Computed values

According to evGW0@r2SCAN, beta-silylpotassium (space group No. 62) has a computed maximum gap around the Fermi energy of 4.682 eV and a computed HOMO-LUMO energy gap ΔEHL of 4.682 eV.